Q: What does DFT-HSE06 give for Fe on Si's site in α-quartz SiO2 in P3221 (charge +1, spin 3/2, about C2 symmetry, nucleus: O with 2 Si at 1.60 to 1.63 Å, 4.22 Å from the atom with the most spin, mean of 2 alike, the higher in isotropic coupling's size of 2 such)?
A: The ¹⁷O A-tensor eigenvalue of smallest magnitude is 0.01 MHz, the ¹⁷O principal hyperfine coupling constant (middle by magnitude) is 0.28 MHz, the principal component of A(¹⁷O) with the largest absolute value is 2.00 MHz and the core contribution to the ¹⁷O Fermi contact term is -0.46 MHz.